{"compound": "surface-bound Ru(CH₃C(CH₂)C(CH₂)CH₂) on ruthenium (101̄5)", "method": "rev-vdW-DF2", "nearest-neighbour distance from adsorbate Ru to surface Ru [Å]": 2.49, "minimum bond length from adsorbed-species carbon to surface ruthenium [Å]": 2.14, "ruthenium–carbon bond length in the adsorbate [Å]": 2.09, "maximum C–C bond distance in the adsorbate [Å]": 1.51}